Computed values

Task: estimate the TPSS result for BaSrGaVO₆ (F4̄3m) (remark: doubtful: it includes the strain energy of another functional's geometry).
Answer: ΔH_mix relative to Ba₂GaVO₆ (Fm3̄m) and Sr₂GaVO₆ (Fm3̄m) 8.891 meV per atom